DFT results

Task: estimate the MACE-MPA-0 (machine-learned potential) result for zircon-type ScPO₄ (space group I4₁/amd) (+1.6% uniaxial strain along [100]).
Answer: energy relative to the unstrained cell 1.564 meV/atom and uniaxial stress, positive in tension 2.776 GPa